{"formula": "MoN", "sg": "Pnma", "case": "interstitial He, most stable site, He next to 4 N and 3 Mo, He taken from He gas", "xc": "PBEsol on rescaled r²SCAN geometries", "remark": "not checked against measurements; the defect's cell may have distorted, which slightly raises its energy", "E_sol (no ZPE) [eV]": 4.76, "solution energy E_sol with r²SCAN ZPE [eV]": 4.92}
{"formula": "Ni2Al3", "sg": "P-3m1", "case": "Au on Al's site, the lowest of the inequivalent sites", "xc": "r2SCAN meta-GGA", "remark": "not checked against measurements", "Au impurity formation energy, referenced to bulk Au and bulk Al [eV]": 1.19}
{"formula": "trimolybdenum silicide", "sg": "Pm-3n", "case": "Cu interstitial (Cu_i)", "xc": "RPBE on r²SCAN geometries", "remark": "not checked against measurements", "Cu defect formation energy (reference: elemental bulk Cu) [eV]": 5.77}
{"formula": "ruthenium", "sg": "P6_3/mmc", "case": "Sc substitutional (ScRu)", "xc": "r2SCAN meta-GGA", "remark": "not checked against measurements", "Sc defect formation energy (reference: elemental bulk Sc) [eV]": -0.39}
{"formula": "V2N", "sg": "P-31m", "case": "Be on N's site, the lowest of the inequivalent sites", "xc": "r2SCAN meta-GGA", "remark": "not checked against measurements", "dissolution energy of Be with bulk Be and N2 as reference states [eV]": 4.70}
{"formula": "single Rh interstitial in silicon-rich amorphous SiN:H with 13% H content", "case": "charge 0 e, most stable site in each amorphous cell, cell-averaged", "xc": "r2SCAN meta-GGA", "remark": "not checked against measurements; the glass is a bond-switching model", "solution energy with respect to elemental bulk Rh [eV]": 0.54, "solution energy with a gas-phase Rh atom as reference [eV]": -4.86}
{"formula": "trinickel silicide", "sg": "Pm-3m", "case": "Ti interstitial (Ti_i)", "xc": "optB86b-vdW on r²SCAN geometries", "remark": "not checked against measurements; it pushes an atom of Ni off its site", "Ti defect formation energy (reference: elemental bulk Ti) [eV]": 2.75}
{"formula": "rhodium aluminide", "sg": "Pm-3m", "case": "P trapped at a vacancy of Al, P neighboring 8 Rh and 6 Al, vacancy creation included, reference states: P2(g) for added P, elemental aluminum for removed Al", "xc": "r2SCAN meta-GGA", "remark": "not checked against measurements", "E_sol (no ZPE) [eV]": 1.84, "solution energy E_sol including zero-point energy [eV]": 1.86}
{"formula": "niobium disilicide", "sg": "P6_222", "case": "Ag interstitial (Ag_i)", "xc": "optB86b-vdW on r²SCAN geometries", "remark": "not checked against measurements", "Ag defect formation energy (reference: elemental bulk Ag) [eV]": 4.74}
{"formula": "dinickel silicide", "sg": "Pnma", "case": "vanadium atom occupying a Ni lattice site, most stable of the symmetry-inequivalent sites, chemical-potential limits from the pure elements or the onset of spontaneous vacancies, other compounds neglected", "xc": "RPBE on r²SCAN geometries", "remark": "not checked against measurements", "heat of solution of bulk vanadium at the Ni-rich limit [eV]": 0.57, "heat of solution of bulk vanadium at the Si-rich limit [eV]": -0.20}
{"formula": "AlNTi2", "sg": "P6_3/mmc", "case": "In atom occupying an Al lattice site (InAl)", "xc": "PBEsol on r²SCAN geometries", "remark": "not checked against measurements", "In impurity formation energy, referenced to bulk In and bulk Al [eV]": 0.35}
{"formula": "an extra Ti atom in silicon-rich hydrogenated amorphous silicon nitride (SiN:H) with 13% H", "case": "charge 0, mean over cells' lowest sites", "xc": "r²SCAN+rVV10 on r²SCAN geometries", "remark": "not checked against measurements; the glass is a bond-switching model", "solution energy with respect to elemental bulk Ti [eV]": 0.09, "solution energy with a gas-phase Ti atom as reference [eV]": -4.78}
{"formula": "tantalum diboride", "sg": "P6/mmm", "case": "Sn atom occupying a Ta lattice site (SnTa)", "xc": "optB86b-vdW on r²SCAN geometries", "remark": "not checked against measurements", "Sn impurity formation energy, referenced to bulk Sn and bulk Ta [eV]": 6.60}
{"formula": "tantalum nitride", "sg": "P-62m", "case": "Bi atom occupying a N lattice site (BiN), chemical-potential range limited by precipitation of the pure elements or by vacancies forming spontaneously, without other compounds as competing phases", "xc": "PBEsol on r²SCAN geometries", "remark": "not checked against measurements; may not be converged with the cell's size", "heat of solution of bulk bismuth at the Ta-rich limit [eV]": 10.16, "heat of solution of bulk bismuth at the N-rich limit [eV]": 12.85}
{"formula": "a-Nb2O5", "case": "one triplet O2 molecule, lowest-energy solute site in one amorphous cell, centred 2.68 Å from the nearest atom of the solute-free host, minimum solute–host separation r(O–O) = 2.68 Å", "xc": "r²SCAN+rVV10", "remark": "not checked against measurements; a learned potential made the glass; the search can miss sites where the gas takes an electron or reacts", "solution energy E_sol (gas-phase reference, negative = bound) [eV]": -0.13, "solution-energy zero-point correction ΔE_ZPE [eV]": 0.04}
{"formula": "dimolybdenum carbide", "sg": "Pbcn", "case": "Rh atom occupying a Mo lattice site (RhMo), chemical-potential range limited by precipitation of the pure elements or by vacancies forming spontaneously, without other compounds as competing phases", "xc": "optB86b-vdW on r²SCAN geometries", "remark": "not checked against measurements", "heat of solution of bulk rhodium at the Mo-rich limit [eV]": 0.96, "heat of solution of bulk rhodium at the C-rich limit [eV]": 0.68}
{"formula": "Ti5Si3", "sg": "P63/mcm", "case": "Cr on Ti's site, the lowest of the inequivalent sites, rich limits set by the pure elements or spontaneous vacancies, ignoring other compounds", "xc": "r2SCAN meta-GGA", "remark": "not checked against measurements", "heat of solution of bulk chromium at the Ti-rich limit [eV]": 0.74, "heat of solution of bulk chromium at the Si-rich limit [eV]": -0.57}
{"formula": "ditungsten nitride", "sg": "I4_1/amd", "case": "Pd atom occupying a N lattice site (PdN)", "xc": "PBEsol on r²SCAN geometries", "remark": "not checked against measurements; the host's order may not be its lowest", "dissolution energy of Pd with bulk Pd and N2 as reference states [eV]": 6.47}
{"formula": "tungsten disilicide", "sg": "I4/mmm", "case": "He trapped at a vacancy of W, 10 Si and 4 W around He, counting the energy to form the vacancy, He dissolved from its own gas, removed W placed in a pure W reservoir", "xc": "r2SCAN meta-GGA", "remark": "not checked against measurements; vacancy energies converge slowly with the cell's size in this crystal", "E_sol (no ZPE) [eV]": 4.59, "solution energy E_sol including zero-point energy [eV]": 4.70}
{"formula": "vanadium nitride", "sg": "P-6m2", "case": "Os atom occupying a N lattice site (Os_N), chemical-potential range limited by precipitation of the pure elements or by vacancies forming spontaneously, without other compounds as competing phases", "xc": "PBEsol on r²SCAN geometries", "remark": "not checked against measurements", "heat of solution of bulk osmium at the V-rich limit [eV]": 8.61, "heat of solution of bulk osmium at the N-rich limit [eV]": 11.36}
{"formula": "hafnium", "sg": "P6_3/mmc", "case": "Rh interstitial (Rh_i)", "xc": "optB86b-vdW on r²SCAN geometries", "remark": "not checked against measurements", "Rh defect formation energy (reference: elemental bulk Rh) [eV]": 1.19}
{"formula": "TiSi2", "sg": "Cmcm", "case": "interstitial Ar, most stable site, Ar taken from Ar gas", "xc": "RPBE on rescaled r²SCAN geometries", "remark": "not checked against measurements; the lowest interstitial has a host atom off its site, which may take a high barrier to reach; the small cell strains the interstitial, raising its energy", "E_sol (no ZPE) [eV]": 10.68, "solution energy E_sol with r²SCAN ZPE [eV]": 10.73}
{"formula": "AlCTa2", "sg": "P6_3/mmc", "case": "Cl trapped at a vacancy of Al, Cl coordinated by 3 Ta, vacancy formation energy included, Cl referenced to Cl2 gas and removed Al to elemental Al", "xc": "RPBE on rescaled r²SCAN geometries", "remark": "not checked against measurements", "E_sol (no ZPE) [eV]": 2.78, "solution energy E_sol with r²SCAN ZPE [eV]": 2.82}
{"formula": "zirconium interstitial in amorphous Ru50Ti50", "case": "seeded in the largest open-volume sites and relaxed, site-averaged", "xc": "RPBE on r²SCAN geometries", "remark": "not checked against measurements; a learned potential made the glass", "solution energy with respect to elemental bulk Zr [eV]": 0.14, "saddle-point solution energy of the lowest-barrier hop vs. bulk Zr [eV]": 1.33}
{"formula": "NbAl3", "sg": "I4/mmm", "case": "Co on Nb's site", "xc": "PBEsol on r²SCAN geometries", "remark": "not checked against measurements", "Co impurity formation energy, referenced to bulk Co and bulk Nb [eV]": 1.55}
{"formula": "iridium interstitial in amorphous HfAl2O5", "case": "+2 charge state, Fermi level at the middle of the gap, averaged over supercells using the most stable site in each", "xc": "r²SCAN+rVV10 on r²SCAN geometries", "remark": "not checked against measurements; a learned potential made the glass; the glass settled further in some cells", "solution energy with respect to elemental bulk Ir [eV]": 3.28, "solution energy with a gas-phase Ir atom as reference [eV]": -4.29}
{"formula": "an extra Ir atom in densified amorphous SiO2", "case": "charge -1, Fermi level at mid-gap, mean over cells' lowest sites", "xc": "r²SCAN+rVV10 on r²SCAN geometries", "remark": "not checked against measurements; the glass is a bond-switching model", "solution energy with respect to elemental bulk Ir [eV]": 5.59, "solution energy with a gas-phase Ir atom as reference [eV]": -1.99}
{"formula": "TaC", "sg": "Fm-3m", "case": "interstitial Be", "xc": "r2SCAN meta-GGA", "remark": "not checked against measurements", "Be defect formation energy (reference: elemental bulk Be) [eV]": 3.64}
{"formula": "rhenium", "sg": "P6_3/mmc", "case": "Be substitutional (BeRe)", "xc": "optB86b-vdW on r²SCAN geometries", "remark": "not checked against measurements", "Be defect formation energy (reference: elemental bulk Be) [eV]": 0.81}
{"formula": "WC", "sg": "P-6m2", "case": "Cd on W's site, rich limits set by the pure elements or spontaneous vacancies, ignoring other compounds", "xc": "r2SCAN meta-GGA", "remark": "not checked against measurements", "heat of solution of bulk cadmium at the W-rich limit [eV]": 6.15, "heat of solution of bulk cadmium at the C-rich limit [eV]": 5.69}
{"formula": "N3Nb4", "sg": "I4/mmm", "case": "Hf atom occupying a Nb lattice site (HfNb), energetically preferred site among the inequivalent ones", "xc": "r2SCAN meta-GGA", "remark": "not checked against measurements", "Hf impurity formation energy, referenced to bulk Hf and bulk Nb [eV]": -1.14}
{"formula": "tantalum disilicide", "sg": "P6_222", "case": "In atom occupying a Ta lattice site (InTa)", "xc": "r2SCAN meta-GGA", "remark": "not checked against measurements", "In impurity formation energy, referenced to bulk In and bulk Ta [eV]": 5.10}